Computed values

Boltzmann equation in PET-OMat, on a structure that the potential relaxed and DFT didn't run on Mg2VO3 (P-3m1, no. 164), temperature: 300 finished: direction-averaged lattice thermal conductivity at 300 K from the phonon BTE with a machine-learning interatomic potential = 20.78 W/m-K, phonon thermal conductivity in the direction of highest conductivity at 300 K from Boltzmann transport calculations with an ML potential = 22.27 W/m-K, κ_L along the lowest-κ direction at 300 K (MLIP, BTE) = 17.80 W/m-K, κ_L,max/κ_L,min at 300 K (MLIP, BTE) = 1.25, direction-averaged LTC in the isotopically pure limit at 300 K (MLP-based phonon BTE) = 21.86 W/m-K, MLIP-BTE average phonon linewidth normalized by frequency at 300 K = 0.96 %
Boltzmann equation in PET-MAD, on a structure that the potential relaxed and DFT didn't run on CaCo2O4 (P21/m, no. 11), temperature: 300 finished: direction-averaged lattice thermal conductivity at 300 K from the phonon BTE with a machine-learning interatomic potential = 26.57 W/m-K, phonon thermal conductivity in the direction of highest conductivity at 300 K from Boltzmann transport calculations with an ML potential = 34.75 W/m-K, κ_L along the lowest-κ direction at 300 K (MLIP, BTE) = 12.77 W/m-K, κ_L,max/κ_L,min at 300 K (MLIP, BTE) = 2.72, direction-averaged LTC in the isotopically pure limit at 300 K (MLP-based phonon BTE) = 26.95 W/m-K, MLIP-BTE average phonon linewidth normalized by frequency at 300 K = 0.56 %
Boltzmann equation in PET-OMat, on a structure that the potential relaxed and DFT didn't run on manganese hexafluorosilicate (R-3, no. 148), temperature: 300 finished: direction-averaged lattice thermal conductivity at 300 K from the phonon BTE with a machine-learning interatomic potential = 2.51 W/m-K, phonon thermal conductivity in the direction of highest conductivity at 300 K from Boltzmann transport calculations with an ML potential = 2.95 W/m-K, κ_L along the lowest-κ direction at 300 K (MLIP, BTE) = 2.30 W/m-K, κ_L,max/κ_L,min at 300 K (MLIP, BTE) = 1.28, direction-averaged LTC in the isotopically pure limit at 300 K (MLP-based phonon BTE) = 2.52 W/m-K, MLIP-BTE average phonon linewidth normalized by frequency at 300 K = 3.07 %
Boltzmann equation in PET-MAD, on a structure that the potential relaxed and DFT didn't run on chalcopyrite ZGP, temperature: 300 finished: direction-averaged lattice thermal conductivity at 300 K from the phonon BTE with a machine-learning interatomic potential = 39.69 W/m-K, phonon thermal conductivity in the direction of highest conductivity at 300 K from Boltzmann transport calculations with an ML potential = 40.01 W/m-K, κ_L along the lowest-κ direction at 300 K (MLIP, BTE) = 39.06 W/m-K, κ_L,max/κ_L,min at 300 K (MLIP, BTE) = 1.02, direction-averaged LTC in the isotopically pure limit at 300 K (MLP-based phonon BTE) = 43.29 W/m-K, MLIP-BTE average phonon linewidth normalized by frequency at 300 K = 0.82 % [lab value: thermal conductivity 36 W/(m K) (chalcopyrite, single crystal)]
Boltzmann equation in PET-MAD, on a structure that the potential relaxed and DFT didn't run on LaBiAc2ThO4Te (P4mm, no. 99), temperature: 300 finished: direction-averaged lattice thermal conductivity at 300 K from the phonon BTE with a machine-learning interatomic potential = 7.10 W/m-K, phonon thermal conductivity in the direction of highest conductivity at 300 K from Boltzmann transport calculations with an ML potential = 9.54 W/m-K, κ_L along the lowest-κ direction at 300 K (MLIP, BTE) = 2.22 W/m-K, κ_L,max/κ_L,min at 300 K (MLIP, BTE) = 4.31, direction-averaged LTC in the isotopically pure limit at 300 K (MLP-based phonon BTE) = 7.20 W/m-K, MLIP-BTE average phonon linewidth normalized by frequency at 300 K = 1.17 %
Boltzmann equation in PET-MAD, on a structure that the potential relaxed and DFT didn't run on Mg2Pt3O8 (R-3m, no. 166), temperature: 300 finished: direction-averaged lattice thermal conductivity at 300 K from the phonon BTE with a machine-learning interatomic potential = 22.44 W/m-K, phonon thermal conductivity in the direction of highest conductivity at 300 K from Boltzmann transport calculations with an ML potential = 29.61 W/m-K, κ_L along the lowest-κ direction at 300 K (MLIP, BTE) = 8.11 W/m-K, κ_L,max/κ_L,min at 300 K (MLIP, BTE) = 3.65, direction-averaged LTC in the isotopically pure limit at 300 K (MLP-based phonon BTE) = 22.61 W/m-K, MLIP-BTE average phonon linewidth normalized by frequency at 300 K = 0.91 %
Boltzmann equation in PET-MAD, on a structure that the potential relaxed and DFT didn't run on beta-barium orthotitanate, temperature: 300 finished: direction-averaged lattice thermal conductivity at 300 K from the phonon BTE with a machine-learning interatomic potential = 1.20 W/m-K, phonon thermal conductivity in the direction of highest conductivity at 300 K from Boltzmann transport calculations with an ML potential = 1.43 W/m-K, κ_L along the lowest-κ direction at 300 K (MLIP, BTE) = 1.06 W/m-K, κ_L,max/κ_L,min at 300 K (MLIP, BTE) = 1.34, direction-averaged LTC in the isotopically pure limit at 300 K (MLP-based phonon BTE) = 1.20 W/m-K, MLIP-BTE average phonon linewidth normalized by frequency at 300 K = 4.89 %
Boltzmann equation in PET-MAD, on a structure that the potential relaxed and DFT didn't run on zinc-blende InSb (F-43m), temperature: 300 (remark: without scattering by electrons) finished: direction-averaged lattice thermal conductivity at 300 K from the phonon BTE with a machine-learning interatomic potential = 16.33 W/m-K, phonon thermal conductivity in the direction of highest conductivity at 300 K from Boltzmann transport calculations with an ML potential = 16.33 W/m-K, κ_L along the lowest-κ direction at 300 K (MLIP, BTE) = 16.33 W/m-K, κ_L,max/κ_L,min at 300 K (MLIP, BTE) = 1.00, direction-averaged LTC in the isotopically pure limit at 300 K (MLP-based phonon BTE) = 16.43 W/m-K, aa component of the lattice thermal conductivity tensor at 300 K (phonon Boltzmann equation, ML interatomic potential) = 16.33 W/m-K [lab value: thermal conductivity 16 W/(m K) (300 K, lattice part), thermal conductivity 0.16 W/(cm K) (300 K, lattice part, n-type)]
Boltzmann equation in PET-MAD, on a structure that the potential relaxed and DFT didn't run on Mg2ZnSb2 (I41/acd), temperature: 300 finished: direction-averaged lattice thermal conductivity at 300 K from the phonon BTE with a machine-learning interatomic potential = 1.29 W/m-K, phonon thermal conductivity in the direction of highest conductivity at 300 K from Boltzmann transport calculations with an ML potential = 1.34 W/m-K, κ_L along the lowest-κ direction at 300 K (MLIP, BTE) = 1.17 W/m-K, κ_L,max/κ_L,min at 300 K (MLIP, BTE) = 1.15, direction-averaged LTC in the isotopically pure limit at 300 K (MLP-based phonon BTE) = 1.29 W/m-K, MLIP-BTE average phonon linewidth normalized by frequency at 300 K = 2.93 %
Boltzmann equation in PET-MAD, on a structure that the potential relaxed and DFT didn't run on Ag2CdSnTe4 (I-4, no. 82), temperature: 300 finished: direction-averaged lattice thermal conductivity at 300 K from the phonon BTE with a machine-learning interatomic potential = 1.18 W/m-K, phonon thermal conductivity in the direction of highest conductivity at 300 K from Boltzmann transport calculations with an ML potential = 1.21 W/m-K, κ_L along the lowest-κ direction at 300 K (MLIP, BTE) = 1.13 W/m-K, κ_L,max/κ_L,min at 300 K (MLIP, BTE) = 1.07, direction-averaged LTC in the isotopically pure limit at 300 K (MLP-based phonon BTE) = 1.19 W/m-K, MLIP-BTE average phonon linewidth normalized by frequency at 300 K = 5.84 %
Boltzmann equation in PET-MAD, on a structure that the potential relaxed and DFT didn't run on Cs2Cd3Te4 (Ibam, no. 72), temperature: 300 finished: direction-averaged lattice thermal conductivity at 300 K from the phonon BTE with a machine-learning interatomic potential = 0.42 W/m-K, phonon thermal conductivity in the direction of highest conductivity at 300 K from Boltzmann transport calculations with an ML potential = 0.46 W/m-K, κ_L along the lowest-κ direction at 300 K (MLIP, BTE) = 0.33 W/m-K, κ_L,max/κ_L,min at 300 K (MLIP, BTE) = 1.39, direction-averaged LTC in the isotopically pure limit at 300 K (MLP-based phonon BTE) = 0.42 W/m-K, MLIP-BTE average phonon linewidth normalized by frequency at 300 K = 4.54 %
Boltzmann equation in PET-MAD, on a structure that the potential relaxed and DFT didn't run on CuGaSnTe4 (Pc, no. 7), temperature: 300 finished: direction-averaged lattice thermal conductivity at 300 K from the phonon BTE with a machine-learning interatomic potential = 3.94 W/m-K, phonon thermal conductivity in the direction of highest conductivity at 300 K from Boltzmann transport calculations with an ML potential = 4.61 W/m-K, κ_L along the lowest-κ direction at 300 K (MLIP, BTE) = 3.51 W/m-K, κ_L,max/κ_L,min at 300 K (MLIP, BTE) = 1.31, direction-averaged LTC in the isotopically pure limit at 300 K (MLP-based phonon BTE) = 4.01 W/m-K, MLIP-BTE average phonon linewidth normalized by frequency at 300 K = 1.65 %
Boltzmann equation in PET-MAD, on a structure that the potential relaxed and DFT didn't run on aluminum antimonide (F-43m, no. 216), temperature: 300 finished: direction-averaged lattice thermal conductivity at 300 K from the phonon BTE with a machine-learning interatomic potential = 43.99 W/m-K, phonon thermal conductivity in the direction of highest conductivity at 300 K from Boltzmann transport calculations with an ML potential = 43.99 W/m-K, κ_L along the lowest-κ direction at 300 K (MLIP, BTE) = 43.99 W/m-K, κ_L,max/κ_L,min at 300 K (MLIP, BTE) = 1.00, direction-averaged LTC in the isotopically pure limit at 300 K (MLP-based phonon BTE) = 45.12 W/m-K, MLIP-BTE average phonon linewidth normalized by frequency at 300 K = 0.25 % [lab value: thermal conductivity 0.6 W/(cm K) (298 K, lattice part)]
Boltzmann equation in PET-MAD, on a structure that the potential relaxed and DFT didn't run on YScB2O6 (R-3, no. 148), temperature: 300 finished: direction-averaged lattice thermal conductivity at 300 K from the phonon BTE with a machine-learning interatomic potential = 8.11 W/m-K, phonon thermal conductivity in the direction of highest conductivity at 300 K from Boltzmann transport calculations with an ML potential = 8.61 W/m-K, κ_L along the lowest-κ direction at 300 K (MLIP, BTE) = 7.86 W/m-K, κ_L,max/κ_L,min at 300 K (MLIP, BTE) = 1.09, direction-averaged LTC in the isotopically pure limit at 300 K (MLP-based phonon BTE) = 8.19 W/m-K, MLIP-BTE average phonon linewidth normalized by frequency at 300 K = 1.85 %
Boltzmann equation in PET-OMat, on a structure that the potential relaxed and DFT didn't run on iron(III) tantalate (Cmmm, no. 65), temperature: 300 finished: direction-averaged lattice thermal conductivity at 300 K from the phonon BTE with a machine-learning interatomic potential = 12.91 W/m-K, phonon thermal conductivity in the direction of highest conductivity at 300 K from Boltzmann transport calculations with an ML potential = 20.46 W/m-K, κ_L along the lowest-κ direction at 300 K (MLIP, BTE) = 6.17 W/m-K, κ_L,max/κ_L,min at 300 K (MLIP, BTE) = 3.32, direction-averaged LTC in the isotopically pure limit at 300 K (MLP-based phonon BTE) = 12.93 W/m-K, MLIP-BTE average phonon linewidth normalized by frequency at 300 K = 2.79 %
Boltzmann equation in PET-MAD, on a structure that the potential relaxed and DFT didn't run on Ba4Bi2Te (I-42d, no. 122), temperature: 300 finished: direction-averaged lattice thermal conductivity at 300 K from the phonon BTE with a machine-learning interatomic potential = 1.05 W/m-K, phonon thermal conductivity in the direction of highest conductivity at 300 K from Boltzmann transport calculations with an ML potential = 1.06 W/m-K, κ_L along the lowest-κ direction at 300 K (MLIP, BTE) = 1.05 W/m-K, κ_L,max/κ_L,min at 300 K (MLIP, BTE) = 1.01, direction-averaged LTC in the isotopically pure limit at 300 K (MLP-based phonon BTE) = 1.06 W/m-K, MLIP-BTE average phonon linewidth normalized by frequency at 300 K = 1.42 %
Boltzmann equation in PET-MAD, on a structure that the potential relaxed and DFT didn't run on Na4MoO5 (P21/c, no. 14), temperature: 300 finished: direction-averaged lattice thermal conductivity at 300 K from the phonon BTE with a machine-learning interatomic potential = 1.83 W/m-K, phonon thermal conductivity in the direction of highest conductivity at 300 K from Boltzmann transport calculations with an ML potential = 1.98 W/m-K, κ_L along the lowest-κ direction at 300 K (MLIP, BTE) = 1.60 W/m-K, κ_L,max/κ_L,min at 300 K (MLIP, BTE) = 1.23, direction-averaged LTC in the isotopically pure limit at 300 K (MLP-based phonon BTE) = 1.84 W/m-K, MLIP-BTE average phonon linewidth normalized by frequency at 300 K = 4.20 %
Boltzmann equation in PET-MAD, on a structure that the potential relaxed and DFT didn't run on CuScSe2 (P3m1), temperature: 300 finished: direction-averaged lattice thermal conductivity at 300 K from the phonon BTE with a machine-learning interatomic potential = 3.89 W/m-K, phonon thermal conductivity in the direction of highest conductivity at 300 K from Boltzmann transport calculations with an ML potential = 4.34 W/m-K, κ_L along the lowest-κ direction at 300 K (MLIP, BTE) = 3.00 W/m-K, κ_L,max/κ_L,min at 300 K (MLIP, BTE) = 1.45, direction-averaged LTC in the isotopically pure limit at 300 K (MLP-based phonon BTE) = 3.92 W/m-K, MLIP-BTE average phonon linewidth normalized by frequency at 300 K = 3.00 %
Boltzmann equation in PET-MAD, on a structure that the potential relaxed and DFT didn't run on MgBe3Te4 (P-43m), temperature: 300 finished: direction-averaged lattice thermal conductivity at 300 K from the phonon BTE with a machine-learning interatomic potential = 21.58 W/m-K, phonon thermal conductivity in the direction of highest conductivity at 300 K from Boltzmann transport calculations with an ML potential = 21.58 W/m-K, κ_L along the lowest-κ direction at 300 K (MLIP, BTE) = 21.58 W/m-K, κ_L,max/κ_L,min at 300 K (MLIP, BTE) = 1.00, direction-averaged LTC in the isotopically pure limit at 300 K (MLP-based phonon BTE) = 24.04 W/m-K, MLIP-BTE average phonon linewidth normalized by frequency at 300 K = 0.78 %
Boltzmann equation in PET-MAD, on a structure that the potential relaxed and DFT didn't run on Mg2Mo3O8 (P63mc, no. 186), temperature: 300 finished: direction-averaged lattice thermal conductivity at 300 K from the phonon BTE with a machine-learning interatomic potential = 16.63 W/m-K, phonon thermal conductivity in the direction of highest conductivity at 300 K from Boltzmann transport calculations with an ML potential = 20.29 W/m-K, κ_L along the lowest-κ direction at 300 K (MLIP, BTE) = 9.31 W/m-K, κ_L,max/κ_L,min at 300 K (MLIP, BTE) = 2.18, direction-averaged LTC in the isotopically pure limit at 300 K (MLP-based phonon BTE) = 17.39 W/m-K, MLIP-BTE average phonon linewidth normalized by frequency at 300 K = 0.96 %
Boltzmann equation in PET-MAD, on a structure that the potential relaxed and DFT didn't run on LaSiAsO6 (P312, no. 149), temperature: 300 finished: direction-averaged lattice thermal conductivity at 300 K from the phonon BTE with a machine-learning interatomic potential = 10.71 W/m-K, phonon thermal conductivity in the direction of highest conductivity at 300 K from Boltzmann transport calculations with an ML potential = 11.97 W/m-K, κ_L along the lowest-κ direction at 300 K (MLIP, BTE) = 8.19 W/m-K, κ_L,max/κ_L,min at 300 K (MLIP, BTE) = 1.46, direction-averaged LTC in the isotopically pure limit at 300 K (MLP-based phonon BTE) = 10.73 W/m-K, MLIP-BTE average phonon linewidth normalized by frequency at 300 K = 1.16 %
Boltzmann equation in PET-OMat, on a structure that the potential relaxed and DFT didn't run on Cu3Pt2O5 (P42/m, no. 84), temperature: 300, grain: 50 finished: direction-averaged lattice thermal conductivity at 300 K from the phonon BTE with a machine-learning interatomic potential = 17.38 W/m-K, phonon thermal conductivity in the direction of highest conductivity at 300 K from Boltzmann transport calculations with an ML potential = 23.02 W/m-K, κ_L along the lowest-κ direction at 300 K (MLIP, BTE) = 14.56 W/m-K, κ_L,max/κ_L,min at 300 K (MLIP, BTE) = 1.58, direction-averaged LTC in the isotopically pure limit at 300 K (MLP-based phonon BTE) = 17.60 W/m-K, MLIP-BTE average phonon linewidth normalized by frequency at 300 K = 1.08 %
Boltzmann equation in PET-MAD, on a structure that the potential relaxed and DFT didn't run on Pt2TiO6 (P42/mnm, no. 136), temperature: 300 finished: direction-averaged lattice thermal conductivity at 300 K from the phonon BTE with a machine-learning interatomic potential = 29.94 W/m-K, phonon thermal conductivity in the direction of highest conductivity at 300 K from Boltzmann transport calculations with an ML potential = 34.08 W/m-K, κ_L along the lowest-κ direction at 300 K (MLIP, BTE) = 27.87 W/m-K, κ_L,max/κ_L,min at 300 K (MLIP, BTE) = 1.22, direction-averaged LTC in the isotopically pure limit at 300 K (MLP-based phonon BTE) = 30.22 W/m-K, MLIP-BTE average phonon linewidth normalized by frequency at 300 K = 0.76 %
Boltzmann equation in PET-MAD, on a structure that the potential relaxed and DFT didn't run on LiCo4InO8 (F-43m, no. 216), temperature: 300 finished: direction-averaged lattice thermal conductivity at 300 K from the phonon BTE with a machine-learning interatomic potential = 28.16 W/m-K, phonon thermal conductivity in the direction of highest conductivity at 300 K from Boltzmann transport calculations with an ML potential = 28.16 W/m-K, κ_L along the lowest-κ direction at 300 K (MLIP, BTE) = 28.16 W/m-K, κ_L,max/κ_L,min at 300 K (MLIP, BTE) = 1.00, direction-averaged LTC in the isotopically pure limit at 300 K (MLP-based phonon BTE) = 28.31 W/m-K, MLIP-BTE average phonon linewidth normalized by frequency at 300 K = 0.44 %
Boltzmann equation in PET-MAD, on a structure that the potential relaxed and DFT didn't run on In7As5S3 (Cm, no. 8), temperature: 300, grain: 50 finished: direction-averaged lattice thermal conductivity at 300 K from the phonon BTE with a machine-learning interatomic potential = 6.83 W/m-K, phonon thermal conductivity in the direction of highest conductivity at 300 K from Boltzmann transport calculations with an ML potential = 7.41 W/m-K, κ_L along the lowest-κ direction at 300 K (MLIP, BTE) = 5.72 W/m-K, κ_L,max/κ_L,min at 300 K (MLIP, BTE) = 1.30, direction-averaged LTC in the isotopically pure limit at 300 K (MLP-based phonon BTE) = 6.84 W/m-K, MLIP-BTE average phonon linewidth normalized by frequency at 300 K = 1.33 %
Boltzmann equation in PET-MAD, on a structure that the potential relaxed and DFT didn't run on Cu2PdO3 (Cccm, no. 66), temperature: 300 finished: direction-averaged lattice thermal conductivity at 300 K from the phonon BTE with a machine-learning interatomic potential = 28.20 W/m-K, phonon thermal conductivity in the direction of highest conductivity at 300 K from Boltzmann transport calculations with an ML potential = 32.43 W/m-K, κ_L along the lowest-κ direction at 300 K (MLIP, BTE) = 23.19 W/m-K, κ_L,max/κ_L,min at 300 K (MLIP, BTE) = 1.40, direction-averaged LTC in the isotopically pure limit at 300 K (MLP-based phonon BTE) = 29.07 W/m-K, MLIP-BTE average phonon linewidth normalized by frequency at 300 K = 1.01 %
Boltzmann equation in PET-MAD, on a structure that the potential relaxed and DFT didn't run on NaCd2InO4 (C2221, no. 20), temperature: 300 finished: direction-averaged lattice thermal conductivity at 300 K from the phonon BTE with a machine-learning interatomic potential = 4.37 W/m-K, phonon thermal conductivity in the direction of highest conductivity at 300 K from Boltzmann transport calculations with an ML potential = 5.14 W/m-K, κ_L along the lowest-κ direction at 300 K (MLIP, BTE) = 3.64 W/m-K, κ_L,max/κ_L,min at 300 K (MLIP, BTE) = 1.41, direction-averaged LTC in the isotopically pure limit at 300 K (MLP-based phonon BTE) = 4.38 W/m-K, MLIP-BTE average phonon linewidth normalized by frequency at 300 K = 3.56 %
Boltzmann equation in PET-OMat, on a structure that the potential relaxed and DFT didn't run on Sr3Mg3Mn2Pt4O18 (C2/m), temperature: 300 (remark: without scattering by spins) finished: direction-averaged lattice thermal conductivity at 300 K from the phonon BTE with a machine-learning interatomic potential = 6.48 W/m-K, phonon thermal conductivity in the direction of highest conductivity at 300 K from Boltzmann transport calculations with an ML potential = 9.36 W/m-K, κ_L along the lowest-κ direction at 300 K (MLIP, BTE) = 1.84 W/m-K, κ_L,max/κ_L,min at 300 K (MLIP, BTE) = 5.08, direction-averaged LTC in the isotopically pure limit at 300 K (MLP-based phonon BTE) = 6.60 W/m-K, aa component of the lattice thermal conductivity tensor at 300 K (phonon Boltzmann equation, ML interatomic potential) = 9.36 W/m-K
Boltzmann equation in PET-OMat, on a structure that the potential relaxed and DFT didn't run on CuPdO2 (Pmna, no. 53), temperature: 300 finished: direction-averaged lattice thermal conductivity at 300 K from the phonon BTE with a machine-learning interatomic potential = 34.85 W/m-K, phonon thermal conductivity in the direction of highest conductivity at 300 K from Boltzmann transport calculations with an ML potential = 38.97 W/m-K, κ_L along the lowest-κ direction at 300 K (MLIP, BTE) = 29.87 W/m-K, κ_L,max/κ_L,min at 300 K (MLIP, BTE) = 1.30, direction-averaged LTC in the isotopically pure limit at 300 K (MLP-based phonon BTE) = 36.37 W/m-K, MLIP-BTE average phonon linewidth normalized by frequency at 300 K = 0.89 %
Boltzmann equation in PET-MAD, on a structure that the potential relaxed and DFT didn't run on Al6WO12 (R-3, no. 148), temperature: 300 finished: direction-averaged lattice thermal conductivity at 300 K from the phonon BTE with a machine-learning interatomic potential = 13.25 W/m-K, phonon thermal conductivity in the direction of highest conductivity at 300 K from Boltzmann transport calculations with an ML potential = 13.40 W/m-K, κ_L along the lowest-κ direction at 300 K (MLIP, BTE) = 12.94 W/m-K, κ_L,max/κ_L,min at 300 K (MLIP, BTE) = 1.04, direction-averaged LTC in the isotopically pure limit at 300 K (MLP-based phonon BTE) = 13.31 W/m-K, MLIP-BTE average phonon linewidth normalized by frequency at 300 K = 0.91 %
Boltzmann equation in PET-MAD, on a structure that the potential relaxed and DFT didn't run on HgBe4TeSe3 (P3m1), temperature: 300 finished: direction-averaged lattice thermal conductivity at 300 K from the phonon BTE with a machine-learning interatomic potential = 14.52 W/m-K, phonon thermal conductivity in the direction of highest conductivity at 300 K from Boltzmann transport calculations with an ML potential = 19.84 W/m-K, κ_L along the lowest-κ direction at 300 K (MLIP, BTE) = 3.89 W/m-K, κ_L,max/κ_L,min at 300 K (MLIP, BTE) = 5.10, direction-averaged LTC in the isotopically pure limit at 300 K (MLP-based phonon BTE) = 17.49 W/m-K, MLIP-BTE average phonon linewidth normalized by frequency at 300 K = 0.51 %
Boltzmann equation in PET-MAD, on a structure that the potential relaxed and DFT didn't run on ordered Mg0.375Cd0.625Se2 (R-3, no. 148), temperature: 300 finished: direction-averaged lattice thermal conductivity at 300 K from the phonon BTE with a machine-learning interatomic potential = 1.39 W/m-K, phonon thermal conductivity in the direction of highest conductivity at 300 K from Boltzmann transport calculations with an ML potential = 1.39 W/m-K, κ_L along the lowest-κ direction at 300 K (MLIP, BTE) = 1.38 W/m-K, κ_L,max/κ_L,min at 300 K (MLIP, BTE) = 1.01, direction-averaged LTC in the isotopically pure limit at 300 K (MLP-based phonon BTE) = 1.40 W/m-K, MLIP-BTE average phonon linewidth normalized by frequency at 300 K = 2.93 %